Simulation summary

compound; system; functional; remark; result
a (111) superlattice of rock-salt MgO and BeO; 5 and 1 cation planes in turn, stress-free, space group C2/m, pseudocubic axes a ≤ b ≤ c, single domain at 0 K and fixed strain; DFT-LDA; "not checked against measurements; r2SCAN+rVV10 misses the rise in permittivity seen in real (Be,Mg)O films"; "permittivity between fields of ±1 MV/cm (normal to the layers) 8.73; polarization induced by 1 MV/cm (normal to the layers) 0.68 μC/cm²; energy density stored at 1 MV/cm (normal to the layers) 0.34 J/cm³"
Ruddlesden-Popper phase Sr3Zr2O7; (001) film at 0% biaxial strain, space group Cmc21, the ideal Ruddlesden-Popper cell's axes a ≤ b, single domain at 0 K and fixed strain; r²SCAN+rVV10 with PBEsol's Born charges and ε∞; not checked against measurements; "permittivity between fields of ±1 MV/cm (normal to the film) 18.2; polarization induced by 1 MV/cm (normal to the film) 1.52 μC/cm²; energy density stored at 1 MV/cm (normal to the film) 0.76 J/cm³"
TiO2 in the rutile structure with Ti partially replaced by Y and V (1 and 1, respectively, in 8 formula units); most stable configuration found, fully relaxed cell, monoclinic Cm, parent rutile axes with a ≤ b, monodomain, constant strain, T = 0 K; GGA-PBEsol; "the same calculation in r2SCAN+rVV10 missed its lab check; functionals give different forms of the rutile cell; the cell is polar, so this may be a frozen ferroelectric's response; undoped rutile TiO2 comes out much too soft"; "permittivity between fields of ±1 MV/cm (along c) 80.7; polarization induced by 1 MV/cm (along c, in the stiffer sense) 6.87 μC/cm²; energy density stored at 1 MV/cm (along c, in the stiffer sense) 3.37 J/cm³; polarization induced by 1 MV/cm (along c, in the softer sense) 7.23 μC/cm²; energy density stored at 1 MV/cm (along c, in the softer sense) 3.60 J/cm³"
superlattice of alternating (110) layers of perovskite SrTiO3 and LaScO3; 1 and 1 cation planes in turn, stress-free, space group P21, pseudocubic axes a ≤ b, single domain at 0 K and fixed strain; r²SCAN+rVV10 with PBEsol's Born charges and ε∞; "this method missed its lab check; the cell is polar, so this may be a frozen ferroelectric's response; omits the quantum motion that keeps real SrTiO3 non-polar"; "permittivity between fields of ±1 MV/cm (normal to the layers) 53.3; polarization induced by 1 MV/cm (normal to the layers) 4.63 μC/cm²; energy density stored at 1 MV/cm (normal to the layers) 2.30 J/cm³"
anatase TiO2 with 1 Ti replaced by Zr in a supercell of 8 formula units; (001) film at +2% biaxial strain, space group P2, the ideal anatase cell's axes a ≤ b, single domain at 0 K and fixed strain; DFT-LDA; "the same calculation in r2SCAN+rVV10 missed its lab check; the cell is polar, so this may be a frozen ferroelectric's response"; "permittivity between fields of ±1 MV/cm (normal to the film) 30.0; polarization induced by 1 MV/cm (normal to the film) 2.57 μC/cm²; energy density stored at 1 MV/cm (normal to the film) 1.29 J/cm³"
TiO2 anatase; film with -2% equibiaxial strain in the (112) plane, C2/c symmetry, ideal anatase axes ordered a ≤ b, monodomain, cell fully clamped, 0 K; r²SCAN+rVV10 with PBEsol's Born charges and ε∞; this method missed its lab check; "permittivity between fields of ±1 MV/cm (normal to the film) 54.6; polarization induced by 1 MV/cm (normal to the film) 4.75 μC/cm²; energy density stored at 1 MV/cm (normal to the film) 2.37 J/cm³"
BaTiO3 perovskite containing 1 titanium vacancy and 2 oxygen vacancies per 8 formula units; lowest-energy ordering found, stress-free Cm structure, pseudocubic setting with a ≤ b ≤ c, clamped single-domain response at 0 K; r²SCAN+rVV10 with PBEsol's Born charges and ε∞; "this method missed its lab check; seems to include a switch that may be irreversible; the cell is polar, so this may be a frozen ferroelectric's response"; "permittivity between fields of ±1 MV/cm (along b) 148; polarization induced by 1 MV/cm (along b, in the stiffer sense) 11.51 μC/cm²; energy density stored at 1 MV/cm (along b, in the stiffer sense) 6.61 J/cm³; polarization induced by 1 MV/cm (along b, in the softer sense) 14.60 μC/cm²; energy density stored at 1 MV/cm (along b, in the softer sense) 4.48 J/cm³"
rutile TiO2 with 4 La_Ti and 2 V_O per 8-f.u. cell; lowest arrangement found, stress-free, space group Cc, the ideal rutile cell's axes a ≤ b, single domain at 0 K and fixed strain; DFT-LDA; "the same calculation in r2SCAN+rVV10 missed its lab check; the rutile cell is probably only metastable; the rutile cell is partly reconstructed; undoped rutile TiO2 comes out much too soft"; "permittivity between fields of ±1 MV/cm (along c) 23.6; polarization induced by 1 MV/cm (along c, in the stiffer sense) 2.00 μC/cm²; energy density stored at 1 MV/cm (along c, in the stiffer sense) 1.00 J/cm³; polarization induced by 1 MV/cm (along c, in the softer sense) 2.01 μC/cm²; energy density stored at 1 MV/cm (along c, in the softer sense) 1.01 J/cm³"
Ca-substituted anatase TiO2 with 1 Ca on the Ti sublattice and 1 vacancy on the O sublattice per 12 f.u.; energetically preferred among the configurations studied, no residual stress, space group No. 8 (Cm), a ≤ b (ideal anatase host axes), monodomain at 0 K with strain held fixed; GGA-PBEsol; the same calculation in r2SCAN+rVV10 missed its lab check; "permittivity between fields of ±1 MV/cm (along b) 59.9; polarization induced by 1 MV/cm (along b) 5.22 μC/cm²; energy density stored at 1 MV/cm (along b) 2.56 J/cm³"
perovskite SrTiO3 with 1 Sr vacancy and 1 O vacancy in 8 formula units; lowest arrangement found, stress-free, space group Cm, pseudocubic axes a ≤ b ≤ c, single domain at 0 K and fixed strain; GGA-PBEsol; "the same calculation in r2SCAN+rVV10 missed its lab check; functionals disagree on whether it's polar; seems to include a switch that may be irreversible; the cell is polar, so this may be a frozen ferroelectric's response; omits the quantum motion that keeps real SrTiO3 non-polar"; "permittivity between fields of ±1 MV/cm (along c) 168; polarization induced by 1 MV/cm (along c, in the stiffer sense) 8.77 μC/cm²; energy density stored at 1 MV/cm (along c, in the stiffer sense) 3.55 J/cm³; polarization induced by 1 MV/cm (along c, in the softer sense) 20.89 μC/cm²; energy density stored at 1 MV/cm (along c, in the softer sense) 3.61 J/cm³"
SrTiO3 perovskite; (110) film clamped to the lattice of SrNbO3, space group Cc, pseudocubic axes a ≤ b, single domain at 0 K and fixed strain; GGA-PBEsol; "the same calculation in r2SCAN+rVV10 missed its lab check; the cell is polar, so this may be a frozen ferroelectric's response; omits the quantum motion that keeps real SrTiO3 non-polar"; "permittivity between fields of ±1 MV/cm (normal to the film) 78.9; polarization induced by 1 MV/cm (normal to the film) 6.89 μC/cm²; energy density stored at 1 MV/cm (normal to the film) 3.59 J/cm³"
perovskite BaTiO3:Al,F (1 Al_Ti + 1 F_O per 8 f.u.); lowest-energy ordering found, stress-free Cm structure, pseudocubic setting with a ≤ b ≤ c, clamped single-domain response at 0 K; r²SCAN+rVV10 with PBEsol's Born charges and ε∞; "this method missed its lab check; seems to include a switch that may be irreversible; the cell is polar, so this may be a frozen ferroelectric's response"; "permittivity between fields of ±1 MV/cm (along b) 171; polarization induced by 1 MV/cm (along b, in the stiffer sense) 6.94 μC/cm²; energy density stored at 1 MV/cm (along b, in the stiffer sense) 2.95 J/cm³; polarization induced by 1 MV/cm (along b, in the softer sense) 23.20 μC/cm²; energy density stored at 1 MV/cm (along b, in the softer sense) 3.75 J/cm³"
perovskite BaTiO3:Y,F (1 Y_Ti + 1 F_O per 8 f.u.); lowest-energy config. found, stress = 0, SG P1, pseudocubic a ≤ b ≤ c, single domain, 0 K, const. strain; DFT-LDA; "the same calculation in r2SCAN+rVV10 missed its lab check; the field probably drives it into or near another form; the cell is polar, so this may be a frozen ferroelectric's response"; "permittivity between fields of ±1 MV/cm (along a) 92.8; polarization induced by 1 MV/cm (along a, in the stiffer sense) 3.52 μC/cm²; energy density stored at 1 MV/cm (along a, in the stiffer sense) 1.68 J/cm³; polarization induced by 1 MV/cm (along a, in the softer sense) 12.73 μC/cm²; energy density stored at 1 MV/cm (along a, in the softer sense) 6.78 J/cm³"
perovskite SrHfO3 with 1 Al substituting for Hf and 1 H interstitial per 8 formula units; lowest-energy config. found, stress = 0, SG P1, pseudocubic a ≤ b ≤ c, single domain, 0 K, const. strain; GGA-PBEsol; "not checked against measurements; the cell is polar, so this may be a frozen ferroelectric's response"; "permittivity between fields of ±1 MV/cm (along c) 33.9; polarization induced by 1 MV/cm (along c) 2.91 μC/cm²; energy density stored at 1 MV/cm (along c) 1.45 J/cm³"
a (100) superlattice of rutile TiO2 and HfO2; 2 and 2 cation planes in turn, stress-free, space group Pc, the ideal rutile cell's axes, single domain at 0 K and fixed strain; DFT-LDA; "the same calculation in r2SCAN+rVV10 missed its lab check; the cell is polar, so this may be a frozen ferroelectric's response; undoped rutile TiO2 comes out much too soft"; "permittivity between fields of ±1 MV/cm (normal to the layers) 37.6; polarization induced by 1 MV/cm (normal to the layers) 3.24 μC/cm²; energy density stored at 1 MV/cm (normal to the layers) 1.62 J/cm³"
BaTiO3 (perovskite, 8 f.u.) with 1 N-for-O and 1 F-for-O substitutions; lowest-energy ordering found, stress-free Cm structure, pseudocubic setting with a ≤ b ≤ c, clamped single-domain response at 0 K; GGA-PBEsol; "the same calculation in r2SCAN+rVV10 missed its lab check; seems to include a switch that may be irreversible; the cell is polar, so this may be a frozen ferroelectric's response"; "permittivity between fields of ±1 MV/cm (along b) 217; polarization induced by 1 MV/cm (along b, in the stiffer sense) 7.80 μC/cm²; energy density stored at 1 MV/cm (along b, in the stiffer sense) 3.30 J/cm³; polarization induced by 1 MV/cm (along b, in the softer sense) 30.40 μC/cm²; energy density stored at 1 MV/cm (along b, in the softer sense) 4.34 J/cm³"
perovskite SrTiO3:Y,F (1 Y_Ti + 1 F_O per 4 f.u.); lowest-energy config. found, stress = 0, SG P1, pseudocubic a ≤ b ≤ c, single domain, 0 K, const. strain; r²SCAN+rVV10 with PBEsol's Born charges and ε∞; "this method missed its lab check; the cell is polar, so this may be a frozen ferroelectric's response; omits the quantum motion that keeps real SrTiO3 non-polar"; "permittivity between fields of ±1 MV/cm (along a) 104; polarization induced by 1 MV/cm (along a, in the stiffer sense) 6.27 μC/cm²; energy density stored at 1 MV/cm (along a, in the stiffer sense) 2.71 J/cm³; polarization induced by 1 MV/cm (along a, in the softer sense) 11.90 μC/cm²; energy density stored at 1 MV/cm (along a, in the softer sense) 5.19 J/cm³"
TiO2:Zr (rutile, 4 Zr_Ti in 8 f.u.); single SQS, relaxed to zero stress, space group Cm, ideal rutile axes a ≤ b, single domain, 0 K, constant strain; DFT-LDA; "the same calculation in r2SCAN+rVV10 missed its lab check; the cell is polar, so this may be a frozen ferroelectric's response; undoped rutile TiO2 comes out much too soft"; "permittivity between fields of ±1 MV/cm (along c) 116; polarization induced by 1 MV/cm (along c, in the stiffer sense) 9.12 μC/cm²; energy density stored at 1 MV/cm (along c, in the stiffer sense) 4.39 J/cm³; polarization induced by 1 MV/cm (along c, in the softer sense) 11.33 μC/cm²; energy density stored at 1 MV/cm (along c, in the softer sense) 5.62 J/cm³"
rutile TiO2 with 1 Ti replaced by Bi and 1 O by F in a supercell of 8 formula units; most stable configuration found, fully relaxed cell, monoclinic Cm, parent rutile axes with a ≤ b, monodomain, constant strain, T = 0 K; r²SCAN+rVV10 with PBEsol's Born charges and ε∞; "this method missed its lab check; undoped rutile TiO2 comes out much too soft"; "permittivity between fields of ±1 MV/cm (along c) 67.0; polarization induced by 1 MV/cm (along c, in the stiffer sense) 5.74 μC/cm²; energy density stored at 1 MV/cm (along c, in the stiffer sense) 2.85 J/cm³; polarization induced by 1 MV/cm (along c, in the softer sense) 5.95 μC/cm²; energy density stored at 1 MV/cm (along c, in the softer sense) 3.00 J/cm³"
PbTiO3 perovskite; -2% biaxially strained (001) film, P4mm structure, pseudo-cubic axes a ≤ b, single-domain fixed-strain response at 0 K; r²SCAN+rVV10 with PBEsol's Born charges and ε∞; "this method missed its lab check; the cell is polar, so this may be a frozen ferroelectric's response"; "permittivity between fields of ±1 MV/cm (normal to the film) 26.3; polarization induced by 1 MV/cm (normal to the film, in the stiffer sense) 2.19 μC/cm²; energy density stored at 1 MV/cm (normal to the film, in the stiffer sense) 1.08 J/cm³"
perovskite SrTiO3; (001) film at +2% biaxial strain, space group Ima2, pseudocubic axes a ≤ b, single domain at 0 K and fixed strain; GGA-PBEsol; "the same calculation in r2SCAN+rVV10 missed its lab check; the cell is polar, so this may be a frozen ferroelectric's response; omits the quantum motion that keeps real SrTiO3 non-polar"; "permittivity between fields of ±1 MV/cm (normal to the film) 98.7; polarization induced by 1 MV/cm (normal to the film) 8.65 μC/cm²; energy density stored at 1 MV/cm (normal to the film) 4.17 J/cm³"
anatase TiO2 with 4 interstitial H and 1 Ti vacancy in 16 formula units; most stable ordering identified (P-4), optimized at zero stress, undistorted anatase axes labeled so that a ≤ b, single-domain state at 0 K and fixed strain; DFT-LDA; the same calculation in r2SCAN+rVV10 missed its lab check; "permittivity between fields of ±1 MV/cm (along b) 51.6; polarization induced by 1 MV/cm (along b) 4.48 μC/cm²; energy density stored at 1 MV/cm (along b) 2.23 J/cm³"
a (100) superlattice of rutile TiO2 and ZrO2; 3 and 1 cation planes in turn, stress-free, space group P2, the ideal rutile cell's axes, single domain at 0 K and fixed strain; r²SCAN+rVV10 with PBEsol's Born charges and ε∞; "this method missed its lab check; the cell is polar, so this may be a frozen ferroelectric's response; undoped rutile TiO2 comes out much too soft"; "permittivity between fields of ±1 MV/cm (normal to the layers) 75.9; polarization induced by 1 MV/cm (normal to the layers) 6.64 μC/cm²; energy density stored at 1 MV/cm (normal to the layers) 3.30 J/cm³"
perovskite LaScO3; (111) film at +2% biaxial strain, space group P21/c, pseudocubic axes a ≤ b ≤ c, single domain at 0 K and fixed strain; DFT-LDA; not checked against measurements; "permittivity between fields of ±1 MV/cm (normal to the film) 31.2; polarization induced by 1 MV/cm (normal to the film) 2.67 μC/cm²; energy density stored at 1 MV/cm (normal to the film) 1.33 J/cm³"